Calculated properties

## an O vacancy with added NH near the interface of orthorhombic Hf0.5Zr0.5O2(100) on amorphous Al2O3, 0.0 Å into the amorphous Al2O3 from interface 1
TASK results
remark: one site in one model; a metastable level in HSE06; the glass itself may hold the carrier; the passivant doesn't stay bonded at the defect; the same calculation in HSE06 missed its lab check
defect charge transition energy (+1/0) above the valence band edge of orthorhombic Hf0.5Zr0.5O2: 0.99 eV

## an O vacancy with 2 N in place of 2 O beside it near the interface of orthorhombic Hf0.5Zr0.5O2(100) on amorphous SiO2, 0.3 Å into the orthorhombic Hf0.5Zr0.5O2 from interface 1
DFT-r2SCAN results
remark: one site in one model; a metastable level in HSE06; the defect moves or rebonds away from this site; includes a wider rearrangement of the stack; the same calculation in HSE06 missed its lab check
defect charge transition energy (+2/+1) above the valence band edge of orthorhombic Hf0.5Zr0.5O2: 0.91 eV
defect charge transition energy (+1/0) above the valence band edge of orthorhombic Hf0.5Zr0.5O2: 0.95 eV